rev-vdW-DF2 gives the band of the antisymmetric deformation of CH3 bonded to Si (4 modes per cell) at the reacting site after the step O-H* + SiMe3(NC4H8) → O-SiMe2(NC4H8)* + CH4 on OH-terminated amorphous SiO$_2$ (4.1 OH nm⁻²) (lateral cell size 1.5 nm²) (remark: not checked against measurements; one small patch, and a learned potential made the glass; the product may have lower forms) an infrared intensity (per cell, field normal to the surface) of 7.9 km/mol.